Computed values

Q: What does PBE0 give for Sn₃PbSe₄ (space group Pm-3m) (remark: doubtful: it includes the strain energy of another functional's geometry)?
A: The E_mix (ref. PbSe and SnSe, both Fm-3m) is 2.053 meV atom⁻¹.